compound	space group	method	remark	result
CsNiAsO4	R-3	HSE06	-	maximum local magnetic moment 1.73 μ_B; Js 0.00 T; FM stabilisation energy against the most favourable competing order -4 meV per magnetic atom
Ca7ZnV8O16	C2/m	r2SCAN	-	maximum local magnetic moment 2.13 μ_B; Js 0.00 T; FM stabilisation energy against the most favourable competing order -186 meV per magnetic atom
CuRuO4	I4_1md	r2SCAN	-	maximum local magnetic moment 0.83 μ_B; Js 0.00 T; magnitude of the spin polarisation of the Fermi-level density of states 0.00 %; FM stabilisation energy against the most favourable competing order -49 meV per magnetic atom
Li24Nb7WO32	Cm	r2SCAN	the magnetic order is undecided	maximum local magnetic moment 0.33 μ_B; Js 0.02 T; FM stabilisation energy against the most favourable competing order 0.0 meV per magnetic atom
Sc2N	P-3m1	r2SCAN	-	maximum local magnetic moment 0.19 μ_B; Js 0.00 T; magnitude of the spin polarisation of the Fermi-level density of states 0.00 %; FM stabilisation energy against the most favourable competing order -32 meV per magnetic atom
K24Ag7FeF48	P-1	r2SCAN	the magnetic order is undecided	maximum local magnetic moment 4.01 μ_B; Js 0.08 T; FM stabilisation energy against the most favourable competing order -1 meV per magnetic atom
olivine LiNiAsO4	-	r2SCAN	-	maximum local magnetic moment 1.66 μ_B; Js 0.00 T; FM stabilisation energy against the most favourable competing order -23 meV per magnetic atom
Ba8Sr23NiO32	Pmmm	r2SCAN	-	maximum local magnetic moment 1.58 μ_B; Js 0.00 T; FM stabilisation energy against the most favourable competing order -3 meV per magnetic atom